amorphous In-Ga-Zn oxide (In:Ga:Zn = 4:2:3), In atom (bonded to 6 O; 2.66 Å from the defect) at interstitial H (charge +1; as a hydroxyl; nearest metals Ga at 2.4 Å, In at 2.7 Å, Ga at 2.8 Å, In at 2.8 Å and In at 2.8 Å)
functional: r2SCAN meta-GGA
remark: such values missed their lab check, which had only other elements; a learned potential made the glass
quadrupole coupling C_Q of ¹¹⁵In: -145 MHz
field-gradient asymmetry η: 0.61

amorphous In-Ga-Zn oxide (In:Ga:Zn = 5:1:3), In atom (bonded to 5 O at 2.05 to 2.46 Å), defect-free, quenched sample 3
functional: HSE06 on r2SCAN geometries
remark: such values missed their lab check, which had only other elements; a learned potential made the glass
quadrupole coupling C_Q of ¹¹⁵In: 234 MHz

In₂O₃ with an amorphous structure, In atom (bonded to 6 O at 2.07 to 2.47 Å), defect-free, quenched sample 4
functional: LAK on r2SCAN geometries
remark: such values missed their lab check, which had only other elements; a learned potential made the glass
quadrupole coupling C_Q of ¹¹⁵In: -294 MHz

amorphous multicomponent oxide with In, Ga and Zn cations in a mole ratio of 3:2:1, In atom (bonded to 6 O and 1 H; to 6 O without the defect; 2.40 Å from the defect) at an O vacancy holding two H (charge 0; as two H on metals; the missing O was bonded to 2 In and 1 Zn; nearest metals In at 2.0 Å, Zn at 2.3 Å, In at 2.4 Å, Ga at 2.8 Å and Ga at 3.4 Å)
functional: HSE06 on r2SCAN geometries
remark: such values missed their lab check, which had only other elements; a learned potential made the glass
quadrupole coupling C_Q of ¹¹⁵In: 146 MHz

amorphous InGaZnO4, In atom (bonded to 6 O at 2.11 to 2.49 Å), defect-free, quenched sample 1
functional: r2SCAN with semicore states
remark: such values missed their lab check, which had only other elements; a learned potential made the glass; the sign means little, as η is near 1
quadrupole coupling C_Q of ¹¹⁵In: 180 MHz

amorphous multicomponent oxide with In, Ga and Zn cations in a mole ratio of 10:1:1, In atom (bonded to 5 O; 3.47 Å from the defect) (the higher in coupling of 2 such) at interstitial H (charge -1; as a hydroxyl; nearest metals Zn at 2.5 Å, In at 2.6 Å, In at 2.6 Å, In at 3.0 Å and In at 3.3 Å)
functional: LAK on r2SCAN geometries
remark: such values missed their lab check, which had only other elements; a learned potential made the glass; it may ionize in a larger cell; metals trap two of the electrons, and in HSE06 such forms are almost never as stable as charge +1
quadrupole coupling C_Q of ¹¹⁵In: 186 MHz

amorphous multicomponent oxide with In, Ga and Zn cations in a mole ratio of 4:1:1, In atom (bonded to 6 O; 2.97 Å from the defect) at interstitial H (charge -1; as H on metal; nearest metals In at 1.9 Å, In at 2.0 Å, Ga at 2.8 Å, In at 3.0 Å and In at 3.1 Å)
functional: LAK on r2SCAN geometries
remark: such values missed their lab check, which had only other elements; a learned potential made the glass; usually not the lowest form at this charge
quadrupole coupling C_Q of ¹¹⁵In: -175 MHz

amorphous In-Ga-Zn oxide (In:Ga:Zn = 1:1:2), In atom (bonded to 6 O; 4.00 Å from the defect) at an O vacancy holding two H (charge +2; as one H on metal and a hydroxyl; the missing O was bonded to 3 In and 1 Zn; nearest metals Zn at 1.9 Å, In at 2.0 Å, In at 2.3 Å, In at 2.9 Å and Zn at 3.7 Å)
functional: r2SCAN meta-GGA
remark: such values missed their lab check, which had only other elements; a learned potential made the glass
quadrupole coupling C_Q of ¹¹⁵In: 192 MHz
field-gradient asymmetry η: 0.78

indium zinc oxide (amorphous, 2 In per 1 Zn), In atom (bonded to 6 O; 2.66 Å from the defect) at interstitial H (charge +1; as a hydroxyl; nearest metals In at 2.4 Å, In at 2.7 Å, In at 2.8 Å, In at 2.9 Å and In at 3.3 Å)
functional: LAK on r2SCAN geometries
remark: such values missed their lab check, which had only other elements; a learned potential made the glass; the sign means little, as η is near 1
quadrupole coupling C_Q of ¹¹⁵In: 187 MHz

amorphous In-Ga oxide (In:Ga = 3:1), In atom (bonded to 5 O at 2.09 to 2.24 Å), defect-free, quenched sample 2
functional: LAK on r2SCAN geometries
remark: such values missed their lab check, which had only other elements; a learned potential made the glass
quadrupole coupling C_Q of ¹¹⁵In: 254 MHz

amorphous multicomponent oxide with In, Ga and Zn cations in a mole ratio of 3:1:1, In atom (bonded to 6 O at 2.12 to 2.32 Å), defect-free, quenched sample 2
functional: r2SCAN with semicore states
remark: such values missed their lab check, which had only other elements; a learned potential made the glass
quadrupole coupling C_Q of ¹¹⁵In: -207 MHz

indium gallium oxide (amorphous, 1 In per 1 Ga), In atom (with a share of the trapped electrons; neighbours O at 2.10, 2.17, 2.31 and 2.37 Å; nearest metal In at 2.78 Å; 2.68 Å from the defect) at interstitial H (charge -1; as a hydroxyl; nearest metals Ga at 2.5 Å, In at 2.7 Å, Ga at 2.8 Å, In at 3.1 Å and Ga at 3.3 Å)
functional: HSE06 on r2SCAN geometries
remark: such values missed their lab check, which had only other elements; a learned potential made the glass; it may ionize in a larger cell; metals trap two of the electrons, and in HSE06 such forms are almost never as stable as charge +1; includes a lasting rearrangement of the glass; the sign means little, as η is near 1
quadrupole coupling C_Q of ¹¹⁵In: -350 MHz
field-gradient asymmetry η: 0.89